(001)-oriented CaCu<sub>2</sub>Mg<sub>2</sub> surface (C2/m, #12), 10.0 Å thick; HSE12s (remark: doubtful: it includes the strain energy of another functional's geometry); surface energy per unit area 0.84 J m-2